| compound | symmetry | method | remark | highest Γ-point phonon frequency [cm-1] |
|---|---|---|---|---|
| FeNi<sub>5</sub> | Cmmm, #65 | MEAM (force field) | without LO-TO splitting | 309 |
| K<sub>3</sub>NbO<sub>2</sub>S<sub>2</sub> | Fmm2, #42 | MACE-MPA-0 (machine-learned potential) | without LO-TO splitting | 800 |